With mBEEF, we obtain for a neutral Ni-site vacancy (VNi) in TaNi3 (space group P6_3/mmc) (24-atom host supercell) a density of states within about 0.4 eV of the Fermi energy of 0.543 states/eV per atom.
Calculations on the (10-11) surface of Co2CuSn4 (space group R-3m) (7.0 Å film) with r²SCAN yield a density of states within about 0.2 eV of the Fermi energy of 0.693 states/eV per atom.
With HSE06, we obtain for MgCdZn2Te4 (space group Cm) a length of lattice vector a of 7.731 Å, a lattice constant b of 4.467 Å, a c-axis length of 14.90 Å, a D_calc of 5.097 g/cm^3, a mean NN distance of 2.702 Å and a mean bond length at the Te site for 4-fold coordination of 2.742 Å.
With HSE06, we obtain for Bi incorporated on the Zn sublattice (BiZn) (site 2 of 2) in Mg5Zn3Se8 (space group Cmm2) (site fraction 1/6) a calculated widest band gap in the vicinity of the Fermi level of 0.921 eV, a calculated electronic gap between occupied and empty levels of 0.877 eV, a total spin magnetic moment of the cell of 1 μB and a maximum site-projected spin moment of 0.328 μB.